formula; space group; case; functional; remark; result
rock-salt aluminum nitride; -; substitutional Mn impurity at the Al site (MnAl), 1-in-16 replacement; LDA+U; -; "M_tot per cell 4 μ_B; maximum atom-resolved spin moment 3.928 μ_B"
AlC2N2Nb3; P3m1, trigonal; neutral N vacancy (VN) (next to 1 Al and 3 Nb), simulation box of 32 atoms; DFT-HSE06; -; mean density of states in a window of roughly ±0.4 eV centred on EF 0.295 states/eV per atom
AlBaGaSe4; Ama2, orthorhombic; -; DFT-r2SCAN; -; Debye characteristic temperature from elastic data 212.2 K
BHf2Ru6; Fm-3m, cubic; substitutional Cl impurity at the B site (ClB), 1-in-4 replacement; DFT-r2SCAN; -; "lattice parameter a 8.044 Å; mean distance between the dopant and its 6 nearest neighbours 2.184 Å; lattice volume change on a per-atom basis 1.643 %"
CsNaPo; P4/nmm, tetragonal; -; DFT-PBEsol; -; calculated band gap 1.36 eV
Fe2Pd2Ni5; C2/m; -; DFT-r2SCAN; -; average volume per atom 11.9 Å^3/atom
zinc metasilicate ilmenite; -; substitutional Rh impurity at the Si site (RhSi), 1-in-8 replacement; DFT-HSE06; doubtful: it includes the strain energy of another functional's geometry; substitution energy 6.72 eV
Se4SnZn2; I-4, tetragonal; -; B3LYP; -; "calculated largest spacing between adjacent energy levels near the Fermi level 2.028 eV; calculated ε(lowest unoccupied) − ε(highest occupied) 2.028 eV"